Simulation summary

Compound; Space group; Theory; Remark; ΔE_mix vs. C2/m Bi2Ge2O7 and C2/m Sb2Ge2O7 [meV/atom]
BiSbGe2O7; C2; PBEsol; doubtful: the cell and its end members may not have kept one structure; -2.248